Computed values

Crystal, Case, Method, Remark, Result
α-cristobalite SiO₂(101) with a surface Si–CH₃ density of 4.9 nm⁻², "O atom (in CO; bonded to C) of reacted CO (turned into C2H3O (with CH3 from the slab, on Si)), coverage 0.61 per nm²", PBEsol ΔSCF on r²SCAN+rVV10 geometries, "its lab check passed, but had no case like this; other products may be lower", "O 1s core ionization energy (relative to the vacuum level of the surface with no adsorbate, calibrated using one experimental peak) 536.85 eV; O 1s core-level shift with respect to the substrate line 0.06 eV"
a-Si₃N₄ surface at coverages of 4.3 nm⁻² for NH₂ and 4.3 nm⁻² for NH, "O atom (in O2; bonded to O, and to N of the surface) of reacted O2 (split into O (on N) and O (on Si)), coverage 0.86 per nm²", HSE06 ΔSCF on r²SCAN+rVV10 geometries, "its lab check passed, but had no case like this; one small patch, and a learned potential made the glass; the surface is metastable, as it has a lower form; other products may be lower; less sure, as electrons probably drifted into a level that the hole pulls down", "O 1s core ionization energy (relative to the vacuum level of the surface with no adsorbate, calibrated using one experimental peak) 537.43 eV"
4H-SiC(0001) with each outermost Si capped by one OH, "O atom (bonded to O of the surface; accepting 2 H bonds from O) of adsorbed atomic O, coverage 1.02 per nm²", HSE06 ΔSCF on r²SCAN+rVV10 geometries, "an idealized termination; at best metastable, as a reacted form is lower; less sure, as electrons probably drifted into a level that the hole pulls down", "O 1s core ionization energy (relative to the vacuum level of the surface with no adsorbate, calibrated using one experimental peak) 536.56 eV"
fluorine-terminated m-HfO₂(001) with a bridging F density of 7.6 nm⁻², -, HSE06 ΔSCF on r²SCAN+rVV10 geometries, "its lab check passed, but had no case like this; one of several forms of this termination; the surface is metastable, as it has a lower form", "O 1s binding energy (interior line, about 5 Å deep, referenced to the vacuum level, calibrated to one measured line) 536.48 eV"
amorphous InGaZnO₄ with a surface OH density of 6.9 nm⁻², "surface O atom (bonded to Ga, and to Zr of the adsorbate; 0.5 Å below the adsorbate-free surface's top heavy atom) beside the adsorbed product of the step O-Zr(NEtMe)3* + H2O → O-Zr(NEtMe)2(OH)* + HNEtMe (earlier: Zr(NEtMe)4 binds at O-H and loses NEtMe as HNEtMe), coverage 0.86 per nm²", r²SCAN ΔSCF on r²SCAN+rVV10 geometries, "its lab check passed, but had no case like this; one small patch, and a learned potential made the glass; the surface is metastable, as it has a lower form; the product may have lower forms", "O 1s core ionization energy (relative to the vacuum level of the surface with no adsorbate, calibrated using one experimental peak) 534.74 eV; O 1s core-level shift with respect to the substrate line 0.19 eV; O 1s initial-state shift vs. the substrate line -0.13 eV; final-state term of ΔEB(O 1s) relative to the substrate peak 0.32 eV"
adsorbate-free Ru (0001) facet, "O atom (in CO; bonded to C; one of 2 alike) of reacted Cr(CO)6 (split into C4CrO4 (on Ru) and 2 × CO (on Ru)), coverage 0.99 per nm²", PBEsol ΔSCF on r²SCAN+rVV10 geometries, "its lab check passed, but had no case like this; other products may be lower", "O 1s BE (vs. EF, one-point calibration to experiment) 530.37 eV"
"Ir(111), with a quarter layer of O in fcc hollows (2×2)", "surface O atom (bonded to Ir, and to C and Al of the adsorbate; 0.9 Å above the adsorbate-free surface's top heavy atom) beside reacted AlMeCl2 (split into AlCl2 (on Ir and O) and CH3 (on O)), coverage 0.98 per nm²", r²SCAN ΔSCF on r²SCAN+rVV10 geometries, "its lab check passed, but had no case like this; other products may be lower", "O 1s BE (vs. EF, one-point calibration to experiment) 531.06 eV"
amorphous Al₂O₃ with a surface OH density of 7.2 nm⁻², "O atom (bonded to H and C; accepting an H bond from O, donating an H bond to O) of intact adsorbed acetylacetone (enol), coverage 0.90 per nm²", PBEsol ΔSCF on r²SCAN+rVV10 geometries, "one small patch, and a learned potential made the glass; the surface is metastable, as it has a lower form", "O 1s core ionization energy (relative to the vacuum level of the surface with no adsorbate, calibrated using one experimental peak) 539.21 eV; O 1s core-level shift with respect to the substrate line 3.17 eV"
"TiN(111), with a full layer of O in the places of the next N, and H on one O in three", "O atom (in CH3O3S, which has no bond to the surface; bonded to S; accepting an H bond from O; one of 3 alike) of reacted MeSO3H (split into CH3O3S (with no bond to the surface) and H (on O)), coverage 1.08 per nm²", PBEsol ΔSCF on r²SCAN+rVV10 geometries, "its lab check passed, but had no case like this; an idealized termination; other products may be lower; the hole is probably overscreened in this small cell", "O 1s BE (vs. EF, one-point calibration to experiment) 532.05 eV"
Mo(110)-(2×1) with 0.5 ML of O in threefold hollow sites, "surface O atom (bonded to 3 Mo, and to Hf of the adsorbate; 0.1 Å above the adsorbate-free surface's top heavy atom; one of 2 alike) beside intact adsorbed HfBr4, coverage 0.89 per nm²", RPBE ΔSCF on r²SCAN+rVV10 geometries, "its lab check passed, but had no case like this; partly dissociated, with a bond stretched by over 18%", "O 1s BE (vs. EF, one-point calibration to experiment) 531.00 eV"
"bare NiSi(010), in the setting Pnma, whose b is the shortest axis", "O atom (bonded to O, and to Si of the surface; one of 2 alike) of intact adsorbed O2, coverage 0.89 per nm²", RPBE ΔSCF on r²SCAN+rVV10 geometries, "its lab check passed, but had no case like this; the thin slab distorts; the surface is metastable, as it has a lower form; at best metastable, as a reacted form is lower", "O 1s BE (vs. EF, one-point calibration to experiment) 530.82 eV"
TiN(001)/m-HfO₂(010)/TiN(001) stack with 3.7 extra O atoms per nm², O atom (bonded to 1 Mg at 1.96 Å and 2 Hf at 1.96 to 2.06 Å; bonded to the added Mg; 4.2 Å into the monoclinic HfO2(010) from the electrode's outer plane) at Mg on Hf's site (3.2 Å into the monoclinic HfO2(010) from the electrode's outer plane) in a stack, PBEsol ΔSCF on r²SCAN geometries, atoms' shifts narrowly missed their lab check; one small model of the interface; the oxide's binding energies are probably too high, "O 1s BE (vs. EF, calibrated to one measured line) 530.17 eV"